DFT results

r2SCAN molecular dynamics gives the recoil ejection of O from the surface of clean TiN(100) surface after addition of 11.2 O/nm² (kick along the outward normal to the O atom, which has 2 O-Ti bonds to the surface and is outermost, 0.71 nm² cell at 0 K, one trajectory after a recoil of 10.04 eV) an upward displacement of the O atom at 67.96 fs of 3.55 Å.
r2SCAN molecular dynamics predicts that the recoil ejection of O from the surface of bare α-MoO3(010) (kick along the outward normal to the O atom, which has 2 O-Mo bonds to the surface and lies 1.95 Å below the highest atom, 1.29 nm² cell at 0 K, one trajectory after a recoil of 10.34 eV) has an upward displacement of the O atom at 61.06 fs of 3.55 Å, an upward displacement of the O atom at 82.06 fs of 4.05 Å, an upward displacement of the O atom at 105.27 fs of 4.56 Å, an upward displacement of the O atom at 125.55 fs of 5.02 Å and an upward displacement of the O atom at 149.55 fs of 5.57 Å.